* MoS2 in P63/mmc, (0001) surface: r2SCAN+rVV10 surface energy 0.19 J/m²
* ZrGa2-type TiAl$_2$: r2SCAN mean energy of a set of vacancies 1.66 eV
* tetragonal Al$_4$C$_2$SeS in I-4, Ni-on-Al substitution: r2SCAN, against HSE06's band edges defect's donor level, below the conduction-band bottom 1.63 eV, defect's acceptor level, above the valence-band top 1.58 eV, defect's deepest level, from the nearer band edge 0.71 eV
* cubic AgPF$_6$ in Fm-3m: DD-RSH-CAM theoretical band gap by DD-RSH-CAM 10.44 eV
* orthorhombic ScSCl in Pmmn: DD-r2SCANH excess of the least direct gap over the band gap by DD-r2SCANH 0.06 eV
* hexagonal Ta$_4$Fe$_3$ in P6/mmm: r2SCAN volume 15.0 Å³ per atom
* cubic Sc$_6$Mg$_2$C(110) in Fm-3m: r2SCAN+rVV10 work function 3.44 eV
* tetragonal PrNi$_2$Bi$_2$(103) in P4/nmm, spin-paired calculation: r2SCAN surface energy 0.76 J/m²
* TbAuIn2 in Cmcm: r2SCAN (remark: 4f moments left out) net moment 0.00 μB per atom
* rock-salt ThN in Fm-3m: r2SCAN shear modulus 91 GPa, Young's modulus 236 GPa
* monoclinic Sb$_3$Se$_4$(201) in C2/m: r2SCAN+rVV10 surface energy 0.12 J/m²
* orthorhombic BaCr$_2$O$_4$ in Pmmn: r2SCAN largest atomic moment 2.38 μB, magnetisation 0.00 T, lead of parallel spins over the best other order -35 meV per magnetic atom